Computed values

Within PBEsol, Ga3Mg5Sr2 (space group Amm2, no. 38) (remark: doubtful: the cell and its end members may not have kept one structure) is found to have a mixing enthalpy with respect to I4/mmm SrGa4 and I4/mmm SrMg4 of -91.32 meV/atom.

Ga7MgSr2 (space group C222, no. 21) was studied in r2SCAN (remark: doubtful: the cell and its end members may not have kept one structure), where its mixing enthalpy with respect to I4/mmm SrGa4 and I4/mmm SrMg4 equals -49.89 meV/atom.